Compound	Symmetry	Functional	Electron effective mass at 20° from the c axis [m0]	Effective electron mass at 20° to the a* axis [m0]	Electron effective mass me* along the b direction [m0]
Br8 In1 Na1 Sn2	P2/m, no. 10	r²SCAN+rVV10	0.86	2.2	2.5